Computed values

r2SCAN+rVV10 gives tetragonal Li2SnGeS4 (I-42m) a formation energy of -0.87 eV per atom.
DFT (PBEsol) predicts that tetragonal CoCuSi4 (P4/mmm) has a formation energy of -0.26 eV per atom.
r2SCAN meta-GGA gives cubic LiPt6Sb (Fm-3m) a formation energy of -0.34 eV per atom.
r2SCAN+rVV10 predicts that triclinic BaGa2GeS6 (BGGS) (P1) has a formation energy of -1.13 eV per atom.
r2SCAN+rVV10 gives rhombohedral CsInO (R3m) a formation energy of -1.12 eV per atom.
r2SCAN+rVV10 gives triclinic HgSeO2F (P-1) a formation energy of -0.97 eV per atom.
r2SCAN meta-GGA gives tetragonal Rh2IrSn (I4/mmm) a formation energy of -0.16 eV per atom.
r2SCAN+rVV10 predicts that Cs2TeSeS (Cc) has a formation energy of -1.04 eV per atom.
r2SCAN meta-GGA predicts that L12 Fe3Ni (Pm-3m) has a formation energy of 0.02 eV per atom.
DFT (PBEsol) predicts that tetragonal SrZnGeO4 (I-4) has a formation energy of -2.08 eV per atom.
Experimentally, SiC (cubic, beta, F-43m) has a formation enthalpy of -65.3 kJ/mol, or -0.338 eV/atom (298.15 K). r2SCAN+rVV10 gives orthorhombic SiC (carborundum) (Amm2) a formation energy of 0.16 eV per atom.
r2SCAN meta-GGA gives L11 PtCu (R-3m) a formation energy of -0.18 eV per atom.
r2SCAN meta-GGA predicts that tetragonal SrMg3Ga (P4/nmm) has a formation energy of -0.24 eV per atom.
r2SCAN+rVV10 gives rhombohedral CdIn4Br6 (R32) a formation energy of -0.72 eV per atom.
r2SCAN+rVV10 predicts that tetragonal Ti5Te4 (I4/m) has a formation energy of -0.79 eV per atom.
r2SCAN meta-GGA predicts that orthorhombic BaPd5P3 (Cmcm) has a formation energy of -0.74 eV per atom.